Computed values

## Mg2GeSiN4 (Pmn21), O on N's site, site 2a at 0 0.64 0.65, in the growth that favours it most
r2SCAN with HSE06 band edges results
energy of defect formation with the Fermi level at the gap centre: 1.29 eV

## tetragonal LaPd2Ge2(001) slab (I4/mmm), top layer Ge, then 2 Pd
r²SCAN results
work function: 4.58 eV

## Ag2MgSiTe4 (I-42m), Ag vacancy, in the growth that favours it most
r2SCAN+rVV10 with HSE06 band edges results
defect formation energy of the 0 charge state for EF at the valence band edge: 0.59 eV
defect formation energy of the -1 charge state for EF at the valence band edge: 0.67 eV

## tetragonal CuMg2InS4 (I-42m), indium-on-magnesium antisite (In(Mg)), under the most favorable growth conditions for the defect
r2SCAN with HSE06 band edges results
remark: further charges may be stable
energy of defect formation with the Fermi level at the gap centre: -0.11 eV